Simulation summary

r2SCAN+rVV10 predicts that Ba19Ga9N9 [C2/m, no. 12] has a rigidity modulus of 9 GPa and a tensile modulus of 25 GPa.

r2SCAN+rVV10 predicts that Hf3C2 [Fddd, no. 70] has a rigidity modulus of 128 GPa and a tensile modulus of 312 GPa.

DFT (PBEsol) predicts that Ba3Au2 [R-3, no. 148] has a rigidity modulus of 8 GPa and a tensile modulus of 22 GPa.

DFT (r2SCAN) gives Ta2NbC3 [P-3m1, no. 164] a rigidity modulus of 226 GPa and a tensile modulus of 551 GPa.

DFT (r2SCAN) gives Cs2LiAsO4 [Cmc21, no. 36] a rigidity modulus of 13 GPa and a tensile modulus of 35 GPa.

r2SCAN+rVV10 predicts that NbCu [Pmmn, no. 59] has a rigidity modulus of 58 GPa and a tensile modulus of 157 GPa.

DFT (r2SCAN) predicts that L21 Ni2NbAl has a rigidity modulus of 61 GPa and a tensile modulus of 167 GPa.

DFT (r2SCAN) gives Ba5O4 [I4/m] a rigidity modulus of 28 GPa and a tensile modulus of 72 GPa.

DFT (r2SCAN) gives calcium scandate (CaSc2O4) [Pnma, no. 62] a rigidity modulus of 92 GPa and a tensile modulus of 231 GPa.

r2SCAN+rVV10 gives BaGaF5 [P212121] a rigidity modulus of 29 GPa and a tensile modulus of 74 GPa.

r2SCAN+rVV10 predicts that BaGaAlSe4 [P4/nbm, no. 125] has a rigidity modulus of 19 GPa and a tensile modulus of 48 GPa.

DFT (r2SCAN) gives CaZn15Si8O40 [P1] a rigidity modulus of 30 GPa and a tensile modulus of 81 GPa.

r2SCAN+U predicts that Cr2UO6 [P-31m] has a rigidity modulus of 89 GPa and a tensile modulus of 235 GPa.

DFT-LDA predicts that HfTe3 [P21/m] has a rigidity modulus of 22 GPa and a tensile modulus of 56 GPa.

DFT (r2SCAN) predicts that LuYO2F2 [R3m, no. 160] has a rigidity modulus of 71 GPa and a tensile modulus of 184 GPa.

r2SCAN+rVV10 gives dibromodichlorosilane (SiBr2Cl2) [C2/c, no. 15] a rigidity modulus of 4 GPa and a tensile modulus of 11 GPa.

DFT (r2SCAN) predicts that GdSeI [Pmmn, no. 59] has a rigidity modulus of 10 GPa and a tensile modulus of 24 GPa.

DFT (r2SCAN) predicts that MgNi4O6 [Cmcm, no. 63] has a rigidity modulus of 79 GPa and a tensile modulus of 209 GPa.

r2SCAN+U gives CaV3O5 [P21/m, no. 11] a rigidity modulus of 90 GPa and a tensile modulus of 230 GPa.

DFT (r2SCAN) gives Ba7Al10 [R-3m] a rigidity modulus of 24 GPa and a tensile modulus of 57 GPa.

r2SCAN+rVV10 gives HfTaB2 [Amm2, no. 38] a rigidity modulus of 201 GPa and a tensile modulus of 475 GPa.

DFT (r2SCAN) gives Ag2PbO2 [C2/c] a rigidity modulus of 16 GPa and a tensile modulus of 43 GPa.

DFT (r2SCAN) predicts that VMn3P4 [Pm, no. 6] has a rigidity modulus of 95 GPa and a tensile modulus of 171 GPa.

DFT (r2SCAN) predicts that NiRhAl2 [P4/mmm] has a rigidity modulus of 90 GPa and a tensile modulus of 234 GPa.